Simulation summary

| Compound | Functional | Specific interfacial energy [J/m^2] |
|---|---|---|
| Nb on BP(001) | DFT (r2SCAN) | 0.339 |
| ZnS(001) covered by Li | DFT (r2SCAN) | -4.42 |
| Ge(111) covered by Cu | DFT (r2SCAN) | 0.876 |
| In2AsP(001) covered by Er3Si5 | DFT (r2SCAN) | 0.280 |